Computed values

hydroxylated monoclinic ZrO2(-111), with 4.5 bridging OH per nm², reaction C3H9Si* + H2O → C3H10OSi + H* at a full inhibitor layer of (dimethylamino)trimethylsilane (bound by SiMe3(NMe2) + H* → SiC3H9* + C2H7N; 3.0 per nm²), 1.33 nm² cell, gas at 10 Pa by transition-state theory on r2SCAN+rVV10 (remark: this method missed its lab check on layers' densities and losses; a lower path may exist; with estimated vibrations) => log10 of the net rate per site in s⁻¹ at 150 °C, ignoring competing reactions -5.6, log10 of the net rate per site in s⁻¹ at 250 °C, ignoring competing reactions -4.5, log10 of the net rate per site in s⁻¹ at 350 °C, ignoring competing reactions -3.8, log10 of the net rate per site in s⁻¹ at 450 °C, ignoring competing reactions -3.3
amorphous HfO2 with 6.7 OH per nm², reaction [C5H7O2]* + HfCp2Me2 → Me* + [C5H7O2]Hf(C5H5)2Me* (HfCp2Me2 = bis(cyclopentadienyl)dimethylhafnium) at a full inhibitor layer of acetylacetone (enol) (bound by Hacac + OH* → C5H7O2* + H2O; 3.3 per nm²), less one molecule per cell,, 1.19 nm² cell, gas at 10 Pa by transition-state theory on optB88-vdW//r2SCAN+rVV10 (remark: not checked against measurements; a product has no bond to the surface, and might desorb; an unconfirmed saddle; one patch of a glass that a learned potential made; the product can fall back, so it assumes a further step that takes 1 s; with estimated vibrations) => log10 of the net rate per site in s⁻¹ at 150 °C, ignoring competing reactions -14.0, log10 of the net rate per site in s⁻¹ at 250 °C, ignoring competing reactions -14.3, log10 of the net rate per site in s⁻¹ at 350 °C, ignoring competing reactions -14.5
a-Al₂O₃ (7.2 OH/nm²), reaction triazole → C2H2N3* + H* (by N-H scission; triazole = 1,2,4-triazole), 1.11 nm² surface unit cell, gas-phase pressure of 10 Pa by transition-state theory on rev-vdW-DF2//r2SCAN+rVV10 (remark: this method missed its lab check on sticking probabilities; includes a surface proton's move; one patch of a glass that a learned potential made; other bonds change too; the product can fall back, so it assumes a further step that takes 1 s; the slab has a lower form; with estimated vibrations) => log10 of the net rate per site in s⁻¹ at 150 °C, ignoring competing reactions -6.9, log10 of the net rate per site in s⁻¹ at 250 °C, ignoring competing reactions -6.4, log10 of the net rate per site in s⁻¹ at 350 °C, ignoring competing reactions -7.7, log10 of the net rate per site in s⁻¹ at 450 °C, ignoring competing reactions -8.6
(0001) face of 4H-SiC with a single OH on every outermost silicon, reaction O-H* + MoO2Cl2 → O-MoO2Cl* + HCl, 0.98 nm² surface unit cell, gas-phase pressure of 10 Pa by transition-state theory on optB88-vdW//r2SCAN+rVV10 (remark: r2SCAN+rVV10 missed its lab check on sticking probabilities; a higher saddle may lie on the way; a lower path may exist; on the hexagonally stacked one of this polytype's two terraces) => log10 of the net rate per site in s⁻¹ at 150 °C, ignoring competing reactions -4.7, log10 of the net rate per site in s⁻¹ at 250 °C, ignoring competing reactions -4.3, log10 of the net rate per site in s⁻¹ at 350 °C, ignoring competing reactions -3.9, log10 of the net rate per site in s⁻¹ at 450 °C, ignoring competing reactions -3.6
clean (100)-oriented TiN surface, reaction RuCp2 → C10H9Ru* + H* (by C-H scission, on the surface's metal atoms; RuCp2 = bis(cyclopentadienyl)ruthenium) at a full inhibitor layer of acetic acid (bound by AcOH → C2H3O2* + ½ H2; 5.6 per nm²), less one molecule per cell,, 1.78 nm² surface unit cell, gas-phase pressure of 10 Pa by transition-state theory on optB88-vdW//r2SCAN+rVV10 (remark: not checked against measurements; assumes that the H is carried off; from a constrained structure, not a true saddle; other bonds change too; with estimated vibrations) => log10 of the net rate per site in s⁻¹ at 150 °C, ignoring competing reactions -5.0, log10 of the net rate per site in s⁻¹ at 250 °C, ignoring competing reactions -2.8, log10 of the net rate per site in s⁻¹ at 350 °C, ignoring competing reactions -2.1
amorphous SiO2 with 4.1 OH per nm², reaction O-[C3H9Si]* + Mo(NMe2)4 → O-Mo(NMe2)3* + [C3H9Si]NMe2 (Mo(NMe2)4 = tetrakis(dimethylamido)molybdenum) at a full inhibitor layer of (dimethylamino)trimethylsilane (bound by SiMe3(NMe2) + H* → SiC3H9* + C2H7N; 2.8 per nm²), less one molecule per cell,, 1.45 nm² cell, gas at 10 Pa by transition-state theory on rev-vdW-DF2//r2SCAN+rVV10 (remark: not checked against measurements; from a constrained structure, not a true saddle; one patch of a glass that a learned potential made; the separated products may be too high; the slab has a lower form; with estimated vibrations) => log10 of the net rate per site in s⁻¹ at 150 °C, ignoring competing reactions -28.9, log10 of the net rate per site in s⁻¹ at 250 °C, ignoring competing reactions -24.3, log10 of the net rate per site in s⁻¹ at 350 °C, ignoring competing reactions -21.2
amorphous TiO2 with 4.1 OH per nm², reaction O-H* + HfCp(NMe2)3 → O-Hf(C5H5)(NMe2)2* + HNMe2 (HfCp(NMe2)3 = (cyclopentadienyl)tris(dimethylamido)hafnium), 1.46 nm² cell, gas at 10 Pa by transition-state theory on optB88-vdW//r2SCAN+rVV10 (remark: r2SCAN+rVV10 missed its lab check on sticking probabilities; an upper limit; no saddle was found; one patch of a glass that a learned potential made; the adsorbed molecule has a nearly broken bond) => log10 of the net rate per site in s⁻¹ at 150 °C, ignoring competing reactions 4.1, log10 of the net rate per site in s⁻¹ at 250 °C, ignoring competing reactions 4.1, log10 of the net rate per site in s⁻¹ at 350 °C, ignoring competing reactions 4.0, log10 of the net rate per site in s⁻¹ at 450 °C, ignoring competing reactions 4.0
clean Ru(0001) surface, reaction Ru(tmm)(CO)3 → C7H5O3Ru* + H* (by C-H scission; Ru(tmm)(CO)3 = tricarbonyl(trimethylenemethane)ruthenium) at a full inhibitor layer of benzaldehyde (bound by benzaldehyde → C7H5O* + ½ H2; 2.5 per nm²), less one molecule per cell,, 1.57 nm² surface unit cell, gas-phase pressure of 10 Pa by transition-state theory on rev-vdW-DF2//r2SCAN+rVV10 (remark: not checked against measurements; assumes that the H is carried off; with estimated vibrations) => log10 of the net rate per site in s⁻¹ at 150 °C, ignoring competing reactions 0.0, log10 of the net rate per site in s⁻¹ at 250 °C, ignoring competing reactions -0.3, log10 of the net rate per site in s⁻¹ at 350 °C, ignoring competing reactions -0.4
beta-Si₃N₄ (0001) with 6.0 OH and 6.0 NH groups per nm², reaction O-[C3H9Si]* + HfCl4 → O-HfCl3* + [C3H9Si]Cl at a full inhibitor layer of (dimethylamino)trimethylsilane (bound by SiMe3(NMe2) + H* → SiC3H9* + C2H7N; 2.0 per nm²), less one molecule per cell,, 1.50 nm² surface unit cell, gas-phase pressure of 10 Pa by transition-state theory on rev-vdW-DF2//r2SCAN+rVV10 (remark: not checked against measurements; the slab has a lower form; with estimated vibrations) => log10 of the net rate per site in s⁻¹ at 150 °C, ignoring competing reactions -27.5, log10 of the net rate per site in s⁻¹ at 250 °C, ignoring competing reactions -19.8, log10 of the net rate per site in s⁻¹ at 350 °C, ignoring competing reactions -15.7
model native oxide of W: a-WO₃, 4.1 OH nm⁻², reaction O-H* + MoO2Cl2 → O-MoO2Cl* + HCl at a full inhibitor layer of bis(dimethylamino)dimethylsilane (bound by SiMe2(NMe2)2 + 2 H* → SiC4H13N* + C2H7N; 2.0 per nm²), less one molecule per cell,, 1.46 nm² surface unit cell, gas-phase pressure of 10 Pa by transition-state theory on HSE06-D3(BJ)//r2SCAN+rVV10 (remark: not checked against measurements; from a constrained structure, not a true saddle; one patch of a glass that a learned potential made; with estimated vibrations) => log10 of the net rate per site in s⁻¹ at 250 °C, ignoring competing reactions 4.2, log10 of the net rate per site in s⁻¹ at 400 °C, ignoring competing reactions 4.2, log10 of the net rate per site in s⁻¹ at 550 °C, ignoring competing reactions 4.1
bare Mo(110), reaction [C4H10O3P]* + Mo(CO)6 → [C4H10O3P]Mo(CO)5* + CO at a full inhibitor layer of butylphosphonic acid (bound by BuPO3H2 → PC4H10O3* + ½ H2; 5.9 per nm²), less one molecule per cell,, 1.54 nm² cell, gas at 10 Pa by transition-state theory on optB88-vdW//r2SCAN+rVV10 (remark: not checked against measurements; from a constrained structure, not a true saddle; the final products' energy is unknown; the reference layer relaxed to a lower form; with estimated vibrations) => log10 of the net rate per site in s⁻¹ at 150 °C, ignoring competing reactions -66.6, log10 of the net rate per site in s⁻¹ at 250 °C, ignoring competing reactions -54.6, log10 of the net rate per site in s⁻¹ at 350 °C, ignoring competing reactions -46.4
bare W(110), reaction Hf(OtBu)4 → C16H35HfO4* + H* (by C-H scission; Hf(OtBu)4 = tetrakis(tert-butoxo)hafnium) at a full inhibitor layer of butylphosphonic acid (bound by BuPO3H2 → PC4H10O3* + ½ H2; 5.4 per nm²), less one molecule per cell,, 1.48 nm² cell, gas at 10 Pa by transition-state theory on optB88-vdW//r2SCAN+rVV10 (remark: not checked against measurements; from a constrained structure, not a true saddle; the final products' energy is unknown; the reference layer relaxed to a lower form; with estimated vibrations) => log10 of the net rate per site in s⁻¹ at 150 °C, ignoring competing reactions -50.0, log10 of the net rate per site in s⁻¹ at 250 °C, ignoring competing reactions -41.9, log10 of the net rate per site in s⁻¹ at 350 °C, ignoring competing reactions -36.3